Calculated properties

rev-vdW-DF2 predicts that CH2 adsorbed on the Si-terminated (011) surface of MnP-type RhSi (axes b < a < c) with 15.2 Si per nm² adsorbed beforehand (cell cross-section 1.58 nm^2) (remark: an adsorbed state may be short-lived) has a d(C_ads–Si_surf), shortest of 1.91 Å and an internal C-H bond length of the adsorbate of 1.10 Å.
transition-state theory on rev-vdW-DF2//r²SCAN+rVV10 predicts that the reaction O-WF5* + glycol → O-WF4(OCH2CH2OH)* + HF (co-reactant's ligand exchange; following O-H* + WF6 → O-WF5* + HF; the grafted W is bonded to one O of the surface) on α-cristobalite SiO2(101) with 4.9 single silanols per nm² (1.63 nm² cell) (remark: r2SCAN+rVV10 missed its lab check on barriers) has a log10 k for the surface reaction of the adsorbed reactant (k in s⁻¹, 400 °C) of 4.9.
rev-vdW-DF2 gives the reaction Rh(Me-amd)(CO)2* → Rh(CH3NC(CH3)NCH2)(CO)2* + H* on Rh(111) precovered with 7.6 CO per nm² (1.57 nm² cell, Me-amd: N,N'-dimethylacetamidinate) (remark: this method missed its lab check on clean surfaces' barriers; any barrier to entering the layer is left out) an E_TS − E(gas-phase reactant) of -2.18 eV.
r2SCAN meta-GGA gives interstitial Ag diffusion in hafnium (space group P63/mmc, No. 194) (remark: not checked against measurements) a highest saddle-point energy along the Ag diffusion path relative to bulk Ag of 3.70 eV.